r²SCAN+rVV10 gives Zn6Ga2Sb4Te5 (space group P21) a heat of formation of -0.33 eV per atom.

PBEsol predicts that Li₄B₃C₅ (space group Pmm2, No. 25) has a heat of formation of -0.28 eV per atom.

r2SCAN gives orthorhombic LaP₅O₁₄ a heat of formation of -2.54 eV per atom.

r2SCAN gives Rb₆GaP₂ (space group Ibam, No. 72) a heat of formation of -0.30 eV per atom.

r2SCAN gives CuAlGeSiAs₄ (space group I4̄, No. 82) a heat of formation of -0.22 eV per atom.

r²SCAN+rVV10 gives LuSc₅Ag₆Sb₈ (space group R3m, No. 160) (spin-unpolarized) a heat of formation of -0.57 eV per atom.

r2SCAN gives SrYNiH₅ (space group P2₁/m, No. 11) a heat of formation of -0.59 eV per atom.

r²SCAN+rVV10 gives Cs4BeBi2 (space group R-3m) a heat of formation of -0.44 eV per atom.

r2SCAN predicts that BiScCl₆ (space group P3̄1c, No. 163) has a heat of formation of -1.80 eV per atom.

r²SCAN+rVV10 predicts that HgBS (space group R3̄m, No. 166) has a heat of formation of -0.28 eV per atom.

HSE06 predicts that ZnGaAlSiN₄ (space group I4̄, No. 82) has a heat of formation of -0.93 eV per atom.

r²SCAN+rVV10 predicts that zircon-type BiVO₄ has a heat of formation of -2.16 eV per atom.